Simulation summary

According to DFT-r2SCAN, tetragonal AlCo2Nb2Sb [I-42d] has a density of 7.60 g/cm³ and a cohesive energy of 5.11 eV/atom.

At the r²SCAN+U level, orthorhombic CuO4VZn [Imma] shows a bulk modulus of 173 GPa.

At the DD-RSH-CAM with spin-orbit coupling level, NaBa4Lu3H6O6 [R-3] shows a calculated band gap of 5.87 eV.

According to r²SCAN+rVV10, tetragonal RbClO4 (rubidium perchlorate) [I41/amd] has a calculated band gap of 6.42 eV.

At the DFT-r2SCAN level, SrSnTe2 [Pmn21] shows a density of 5.36 g/cm³, an energy above competing phases of 29 meV/atom and a cohesive energy of 3.52 eV/atom.

At the DFT-r2SCAN level, Heusler Co2SiV (elements: metals) shows an energy of the cheapest swap of two unlike atoms of 0.84 eV.

According to r²SCAN+U, triclinic Al4Cr3MnO12 [P-1] has a shear modulus of 122 GPa and a Young's modulus of 312 GPa.

At the DFT-HSE06 level, hexagonal N2NbY [P63/mmc] shows a calculated band gap of 0.34 eV.

According to DFT-HSE06, rhombohedral Cs2F9Mg3Rb [R-3m] has a calculated band gap of 9.14 eV.

According to DFT-r2SCAN, a (201)-oriented monoclinic Ca6HfO32Sc15Th2 surface [Pm] has a surface energy of 1.17 J/m².

According to DFT-r2SCAN, a (01-18)-oriented rhombohedral Bi4CuLu2Mg2Ni surface [R3m] (remark: on the second side of (01−18), with the saddle 0.58 eV below the gas) has a barrier to splitting gaseous H2 in r2SCAN of 0 eV.

According to DFT-r2SCAN, the (107) surface of Ni4Be2Zn2Si [I4mm] has a surface energy of 1.75 J/m².

According to DFT-r2SCAN, tetragonal Ir2Ni3P3 [I4/mmm] has a volume of 13.9 Å³ per atom.

At the DFT-r2SCAN level, an interstitial Ag atom in monoclinic In4S6Se2Sn [Cm] (remark: may include the filling of a band) shows a binding energy of one added Ag atom of 0.15 eV.

At the r²SCAN+rVV10 level, tetragonal AsCsIn2Se2 [P-4m2] shows a bulk modulus of 36 GPa.

According to r²SCAN+rVV10, a (110)-oriented monoclinic CoRbSe2 surface [C2/c] has a surface energy of 0.25 J/m².

According to DFT-r2SCAN, orthorhombic N3ReTi [Cmcm] has a density of 9.23 g/cm³, a cohesive energy of 6.03 eV/atom and a states at Fermi level of 0.218 per eV per atom.

According to HSE06 with spin-orbit coupling, tetragonal ordered Mg0.5Hg0.5Te [I-42d] has an excess of the least direct gap over the band gap by HSE06 with spin-orbit coupling of 0.00 eV and a narrowing of HSE06's band gap by spin-orbit coupling of 0.29 eV.

At the an optimally tuned hybrid (PBE-based) level, hexagonal AlBaO6SrTa [P63/mmc] shows a tuned share of exact exchange at short range of 30.5 % and a spread of the Wannier function that it's tuned on of 1.49 Å².

According to r²SCAN+U, rhombohedral CoNa2O6Te [R3] has a density of 4.63 g/cm³ and an energy above competing phases of 19 meV/atom.

According to DFT-HSE06, Ca2C3H3IBr3 [P-3] has a calculated least direct gap of 3.33 eV and a calculated band gap with spin-orbit coupling of 3.23 eV.

According to r²SCAN+D4, Li2YBiTe [P-3m1] has a density of 5.54 g/cm³.

According to DFT-HSE06, orthorhombic BeCsCuTe2 [Pbcm] has a calculated band gap of 2.38 eV.

According to DFT-r2SCAN, B2 CoSc has a formation energy of -0.29 eV per atom.

At the r²SCAN+rVV10 level, ZnGaPS [R3m] shows a volume of 19.8 Å³ per atom.

According to DFT-r2SCAN, Ag2HgGeSe2S2 [P1] (no spin) has a density of 5.99 g/cm³ and a cohesive energy of 2.90 eV/atom.

At the DFT-r2SCAN level, TlSrVO5 [C2/c] shows a volume of 14.8 Å³ per atom.

According to DFT-r2SCAN, monoclinic Al6CsKMg8N16Si2Sr2 [P2/m] has a density of 3.62 g/cm³, an energy above competing phases of 45 meV/atom and a cohesive energy of 4.69 eV/atom.

According to DD-r²SCANH with spin-orbit coupling, defect chalcopyrite CdGa2S4 [I-4] has an excess of the least direct gap over the band gap by DD-r2SCANH of 0.00 eV.

According to DFT-HSE06, LiMgOF [P-6m2] has a calculated least direct gap of 6.54 eV.

At the r²SCAN+rVV10 level, cubic Cu3Sb4Y3 [I-43d] shows a shear modulus of 58 GPa and a Young's modulus of 141 GPa.

According to DFT-PBEsol, tetragonal CoO6RuSr2 [P4/mbm] has a largest atomic moment of 1.97 μB, a magnetisation of 0.00 T, a size of the spin polarisation at Fermi level of 0.00 % and a lead of parallel spins over the best other order of -25 meV per magnetic atom.